According to r²SCAN, the V$_{Ir}$[0] defect (site 1 of 2) in Ir$_3$Mn (space group I4/mmm) (32-atom supercell, Mn-rich conditions) has an energy of formation of 1.88 eV.

According to SCAN+rVV10, the V$_{B}$[0] defect in Pt$_6$Mg$_2$B (space group Fm$\bar{3}$m) (pure-element reservoirs, 36-atom supercell) (remark: doubtful: it includes the strain energy of another functional's geometry) has an energy of formation of 2.14 eV.

At the r2SCAN-L level, a neutral H interstitial in KBaCoH6 (space group F-43m) (36-atom cell, from the pure elements) (remark: doubtful: it includes the strain energy of another functional's geometry) shows an energy of formation of 1.30 eV.

At the r²SCAN level, the V$_{S}$[0] defect in thorium disulfide (space group Fm$\bar{3}$m) (48-atom supercell, S-rich conditions) shows an energy of formation of 4.45 eV.

According to GGA-PBEsol, the V$_{O}$[0] defect in haydeeite (MgH$_6$Cu$_3$O$_6$Cl$_2$) (pure-element reservoirs, 36-atom supercell) has an energy of formation of 2.92 eV.

According to HSE06, the V$_{Mg}$[0] defect in Mg$_2$BaP$_2$ (space group I4/mmm) (pure-element reservoirs, 45-atom supercell) (remark: doubtful: it includes the strain energy of another functional's geometry) has an energy of formation of 3.77 eV.

At the GGA-PBEsol level, the V$_{Ti}$[0] defect (site 2 of 5) in Ga$_3$ZnTi$_{12}$ (space group P4/mmm) (pure-element reservoirs, 32-atom supercell) shows an energy of formation of 1.84 eV.

According to SevenNet-0 (machine-learned potential), the Pt$_{Pd}$[0] defect in PdPtS$_4$ (space group P2$_1$/c) (pure-element reservoirs, 24-atom supercell) (remark: doubtful: it includes the strain energy of another functional's geometry) has an energy of formation of 0.06 eV.

According to r²SCAN, a neutral Ti vacancy (next to 10 Al and 2 Ti) in Ti2PtAl3 (space group Imma) (24-atom cell, from the pure elements) has an energy of formation of 2.60 eV.

At the PET-MAD-S 1.6 (machine-learned potential) level, the V$_{Ba}$[0] defect in HgBaKSb (space group F$\bar{4}$3m) (pure-element reservoirs, 32-atom supercell) shows an energy of formation of 2.81 eV.

According to PET-OMat-S (machine-learned potential), the K$_{i}$[0] defect in CdK$_4$Br$_6$ (space group R$\bar{3}$c) (pure-element reservoirs, 44-atom supercell) (remark: doubtful) has an energy of formation of -0.78 eV.

At the OFR2 level, the V$_{Pd}$[0] defect (next to 4 Pd and 8 Pt) in Pd$_3$Pt$_2$ (space group I4/mmm) (25-atom supercell, Pd-rich conditions) (remark: doubtful: it includes the strain energy of another functional's geometry) shows an energy of formation of 1.22 eV.

According to HSE06, a neutral I interstitial in ScPbIO6 (space group P312) (27-atom cell, from the pure elements) (remark: doubtful: it includes the strain energy of another functional's geometry) has an energy of formation of 4.05 eV.

At the r²SCAN level, the Hg$_{Cd}$[0] defect in ordered Mg$_{0.4}$Cd$_{0.4}$Hg$_{0.2}$Te (space group C2) (pure-element reservoirs, 30-atom supercell) shows an energy of formation of 0.78 eV.

At the r²SCAN level, a neutral Mn-on-P antisite in Ag3MnP2O8 (space group P-1) (42-atom cell, from the pure elements) shows an energy of formation of 3.46 eV.

At the r2SCAN+SOC level, the V$_{Y}$[0] defect (site 1 of 2) in Pt$_{12}$TaY$_3$ (space group P4/mmm) (pure-element reservoirs, 32-atom supercell) (remark: doubtful: it includes the strain energy of another functional's geometry) shows an energy of formation of 5.84 eV.